Computed values

| crystal | system | method | remark | log10 of the forward rate constant in s⁻¹ (200 °C) | log10 of the forward rate constant in s⁻¹ (300 °C) | log10 of the forward rate constant in s⁻¹ (400 °C) | log10 of the backward rate constant in s⁻¹ (300 °C, per site at unit coverages) | log10 of the reaction probability per collision from the gas (300 °C) |
|---|---|---|---|---|---|---|---|---|
| reaction Ru(cymene)(chd)* → Ru(cymene)* + chd* on Ru(10-11) | chd: 1,3-cyclohexadiene, cymene: p-cymene | harmonic transition-state theory on optB88-vdW//rev-vdW-DF2 | the same calculation in rev-vdW-DF2 missed its lab check on barriers; the path may rise further; only an estimate, as no saddle converged | 0.4 | 2.6 | 4.1 | -25.7 | 0.0 |